Calculated properties

Formula	Space group	System	Theory	Mean NN distance [Å]	Height difference between the highest and lowest nuclei in the film [Å]	Smallest interatomic separation [Å]
InGaSb$_2$(11$\bar{2}$0) slab	P3m1	6.8 Å film	DFT-PBE	2.727	5.174	2.658